Calculated properties

## triclinic C6Al2Cl10N2S4 (P-1, no. 2)
r2SCAN+D3(BJ) results
remark: doubtful
hole mass (harmonic mean over directions): 3.002 m_e

## C30H20 (P-1), at 2 GPa
rVV10 results
remark: doubtful: the cell isn't fully relaxed
hole mass (harmonic mean over directions): 5.137 m_e

## tetragonal Al2PSb (I-42d, no. 122), -2.4% uniaxial strain along [100], other dimensions held
GLLB-SC results
hole mass (harmonic mean over directions): 0.348 m_e

## monoclinic CsMgAlP2 (C2/m, no. 12)
PBEsol results
remark: doubtful
hole mass (harmonic mean over directions): 1.257 m_e

## monoclinic NaLa2TlSe3S (C2/m, no. 12), C2/m order with 50% unlike pairs
r2SCAN results
hole mass (harmonic mean over directions): 0.362 m_e
energy relative to the Pm order: 8.733 meV/atom

## monoclinic Al2S3 (dialuminum trisulfide) (Cm, no. 8), on the lattice of Ga2S3
r2SCAN results
remark: doubtful
hole mass (harmonic mean over directions): 1.193 m_e

## triclinic C2H6N10O2 (P-1, no. 2), at 3 GPa
HSE06+D3 results
remark: doubtful: two programs disagree under rVV10
hole mass (harmonic mean over directions): 3.024 m_e

## hexagonal LaTlSeTe (P-6m2, no. 187)
r2SCAN results
hole mass (harmonic mean over directions): 0.362 m_e
shear modulus (Hill average): 16.28 GPa
Young's modulus (Hill average): 42.41 GPa
elastic constant C11: 59.67 GPa
elastic constant C12: 26.25 GPa

## trigonal SrCu2GeO4 (P3_221, no. 154)
PBEsol results
hole mass (harmonic mean over directions): 0.923 m_e
median energy of the optical transitions: 5.431 eV

## YbAsO4 (I41/amd), +3% uniaxial strain along [001]
MS2 results
remark: doubtful
hole mass (harmonic mean over directions): 2.573 m_e

## monoclinic Pb5Se2I6 (C2/m, no. 12)
r2SCAN+rVV10 results
hole mass (harmonic mean over directions): 1.508 m_e

## triclinic C4H10Se (P1, no. 1), on the lattice of C4H10S
r2SCAN+D3(BJ) results
remark: doubtful: a control may not isolate what it is meant to, or may not be quite as described
hole mass (harmonic mean over directions): 2.976 m_e

## trigonal MgCdZn4Te6 (P3m1, no. 156)
r2SCAN results
hole mass (harmonic mean over directions): 0.367 m_e

## Ba3SiN3 (R-3)
TASK results
remark: doubtful
hole mass (harmonic mean over directions): 1.248 m_e

## COSe (R3m)
rVV10 results
hole mass (harmonic mean over directions): 2.158 m_e

## Ga2STe2 (C2/m), +3.6% shear strain between [001] and [010]
LDA results
hole mass (harmonic mean over directions): 0.390 m_e

## hexagonal CaGaAsO (P6_3mc, no. 186)
LDA results
hole mass (harmonic mean over directions): 0.194 m_e

## 8H-zinc monosulfide (P6_3mc, no. 186), +1.2% biaxial strain in the (11-20) plane
PBEsol results
hole mass (harmonic mean over directions): 0.417 m_e
energy relative to the unstrained cell: 2.154 meV/atom
mean in-plane stress, positive in tension: 1.655 GPa
measured: unstrained ZnS (phase not stated): hole mass 0.58 m_e

## tetragonal BaSr3Zr4O12 (P-42m, no. 111), +1% biaxial strain in the (001) plane, other dimensions held
r2SCAN results
remark: doubtful
hole mass (harmonic mean over directions): 2.667 m_e

## SnGe2SiO8 (Cmmm), -1.6% uniaxial strain along [010]
LDA results
hole mass (harmonic mean over directions): 1.336 m_e

## fcc argon (Fm-3m, no. 225)
rVV10 results
remark: doubtful
hole mass (harmonic mean over directions): 2.309 m_e

## triclinic C10H22MgN4O16P4 (P-1, no. 2), at 2 GPa
rVV10 results
hole mass (harmonic mean over directions): 3.484 m_e

## rhombohedral Ba2TlSbO6 (R-3, no. 148)
PBEsol results
hole mass (harmonic mean over directions): 1.761 m_e

## C4H6Cl10Ge4 (P-1)
mBJ results
hole mass (harmonic mean over directions): 2.946 m_e

## monoclinic Au2HgSiS3Se (Cm, no. 8), on the lattice of Ag2HgSiS3Se
PBEsol results
hole mass (harmonic mean over directions): 0.355 m_e
shear modulus (Hill average): 9.72 GPa
Young's modulus (Hill average): 26.72 GPa
Poisson's ratio (Hill average): 0.374
longitudinal speed of sound in a polycrystal: 2.561 km/s
transverse speed of sound in a polycrystal: 1.148 km/s

## scheelite lutetium vanadate
r2SCAN results
hole mass (harmonic mean over directions): 2.110 m_e

## monoclinic Mg3MoO6 (C2/m, no. 12)
r2SCAN results
remark: doubtful
hole mass (harmonic mean over directions): 2.656 m_e

## monoclinic SrZrSbAsO8 (Cm, no. 8)
PBEsol results
remark: doubtful
hole mass (harmonic mean over directions): 3.899 m_e

## As2TeSeBr2 (Pm)
PBEsol results
hole mass (harmonic mean over directions): 0.873 m_e

## hexagonal LuHI2 (P6_3/mmc, no. 194)
r2SCAN+D3(BJ) results
hole mass (harmonic mean over directions): 1.303 m_e

## orthorhombic CdPbO2 (Pmm2, no. 25), at 8 GPa
HISS results
remark: doubtful
hole mass (harmonic mean over directions): 0.762 m_e

## rhombohedral Hf3ZrO8 (R-3m, no. 166), at 15 GPa
r2SCAN+rVV10 results
hole mass (harmonic mean over directions): 0.702 m_e